## TbYSb2 (P4/mmm), temperature: 1200
PET-OMat results
CTE anisotropy Δα (max − min over a, b and c) between 300 K and 1200 K, from MD using a universal MLIP: 0.1 ppm/K